formula	symmetry	functional	mean atomic volume [A^3/atom]
Ni2ZnIn2	P-3m1	DFT (r2SCAN)	16.1